First-principles data

According to r²SCAN+D3(BJ)-ATM, Lu2Sr2BaO6 in I4/mmm has an electron band mass of 1.12 mₑ.

At the HSE06 level, BiCaBaBr in R-3m (fixed BaCaSbBr cell) shows a calculated band gap of 2.5 eV.

At the WC level, ordered Mg0.5Cd0.5Se in P-6m2 (remark: doubtful: the gap is so narrow that the bands may be crossed or inverted) shows a calculated lowest direct band-gap energy E_dir of 0.474 eV.

At the r²SCAN-L level, CuSrBaP2 in Cmc21 (under biaxial strain of +2% in the (001) plane) shows a density of states N(E) averaged over approximately EF ± 0.2 eV of 0.621 states/eV per atom.

At the SG4 level, InS in Fm-3m (at 1.5 GPa) shows a B0 of 76 GPa.

At the r²SCAN level, Tl2SeCl4Br2 in I4/mmm (under biaxial strain of +3% in the (001) plane) (remark: doubtful: two programs disagree under PBEsol) shows a mh* (harmonic average over directions) of 1.653 mₑ.

At the LDA level, Ag4In4Se5S3 in P1 shows a calculated band gap of 0.2 eV.

According to PBEsol, murdochite-type MnMg6O8 (remark: doubtful) has an electron band mass of 2.98 mₑ.

According to HSE06, Pt2VMoSe8 in P2/m has a density of states N(E) averaged over approximately EF ± 0.4 eV of 0.272 states/eV per atom, a spin polarization P close to the Fermi level of 44.71 % and a highest spin magnetic moment among all atomic sites of 1.829 μB.

According to HSE06, BiSnNa in P63mc (remark: doubtful: it includes the strain energy of another functional's geometry) has a formation energy per atom of -0.2 eV/atom.

According to HSE06+D3, AuS2Cl in C2221 (uniaxial strain ε = +0.5% along [100]) has a unit cell dimension a of 8.254 Å, a cell length b of 10.90 Å, a unit-cell parameter c of 4.483 Å, a ρ_calc of 4.882 g/cm^3, a mean nearest-neighbour distance of 2.157 Å and a min. Au–1NN distance of 2.337 Å.

According to LDA, BaAg2SnSSe3 in Cm (remark: doubtful: it includes the strain energy of another functional's geometry) has a formation energy per atom of -0.7 eV/atom.